1. C adatom on bcc W(100), one per surface cell, 161 Å² surface cell: r2SCAN (remark: the bare face reconstructs in this cell) mean W-C bond length between added atoms and substrate 2.19 Å